compound & symmetry & theory & result & observed \\
\hline
monoclinic Cu$_{2}$SiS$_{3}$ & - & r2SCAN & elastic constant (C44) 35.1 GPa; elastic constant (C55) 32.8 GPa; elastic constant (C66) 42.9 GPa; elastic constant (C15) -12.6 GPa; elastic constant (C25) 14.4 GPa; elastic constant (C35) 1.1 GPa & - \\
La$_{3}$AsTe$_{2}$ & #12 & r2SCAN+rVV10 & bulk modulus 63 GPa & - \\
CsRb$_{2}$Au$_{3}$P$_{2}$ & #166 & r2SCAN+rVV10 & electrons per atom (filled shells, P 3p) 4.3; band centre from the valence band top (filled shells, P 3p) -2.12 eV & - \\
SnGe4Te4Se & R3m & r2SCAN+rVV10 & electron density of states mass 0.80 m_e; effective density of conduction states at 300 K 1.8e+19 per cm³; distance to the next conduction band 0.16 eV; hole mass 0.17 m_e; hole density of states mass 0.93 m_e; effective density of valence states at 300 K 2.3e+19 per cm³ & - \\
alpha-boron & - & HSE06 & calculated least direct gap 2.50 eV; calculated band gap with spin-orbit coupling 2.09 eV & B (amorphous): smallest direct gap = 1.38 eV (film, from spectral dependence of imaginary permittivity, optical constants); B (phase not stated): band gap = 1.55 eV (298 K) \\
Ti$_{4}$NiAl$_{11}$ & #99 & r2SCAN & calculated band gap 0.00 eV & - \\
YCr$_{2}$Si$_{2}$C & #123 & r2SCAN & unscreened plasma energy of free electrons 2.58 eV; least unscreened plasma energy over polarisations 2.30 eV; lowest plasmon 17.79 eV; sunlight absorbed by an opaque piece 48 %; daylight through a 10 nm film 26 %; width of hyperbolic range 0.00 eV & - \\
Pd$_{2}$InBi & #123 & r2SCAN & energy of formation -0.36 eV/atom & - \\